{"compound": "CuGaSSe", "space_group": "Cc", "system": "+1.2% biaxial strain in the (100) plane", "method": "PET-MAD-S 1.6 (machine-learned potential)", "V/N [Å^3/atom]": 20.5}
{"compound": "orthorhombic Ge2 Mn1 Zn2", "space_group": "Imm2, No. 44", "method": "RPBE", "V/N [Å^3/atom]": 19.1}
{"compound": "monoclinic Nb1 O5 Ta1", "space_group": "P21/m, No. 11", "system": "(001) in-plane biaxial strain of -0.8%", "method": "PET-MAD-S 1.6 (machine-learned potential)", "V/N [Å^3/atom]": 13.8}
{"compound": "TiTa2Al9", "space_group": "Fmmm", "system": "+1.5% biaxial strain in the (001) plane", "method": "PBEsol", "V/N [Å^3/atom]": 16.0}
{"compound": "rhombohedral Ga3 In1 P2 Sb2", "space_group": "R3m, No. 160", "method": "PBE", "V/N [Å^3/atom]": 26.8}
{"compound": "orthorhombic Hf1 Si4 Ti2 Zr1", "space_group": "Pmmm, No. 47", "system": "under 12 GPa pressure", "method": "PBEsol", "V/N [Å^3/atom]": 14.5}
{"compound": "orthorhombic Al1 As3 Ga1 In1", "space_group": "Imm2, No. 44", "system": "(100) in-plane biaxial strain of +1.5%", "method": "PBE", "V/N [Å^3/atom]": 26.0}
{"compound": "LiAlCo4Se8", "space_group": "F-43m", "method": "PBEsol", "V/N [Å^3/atom]": 18.2}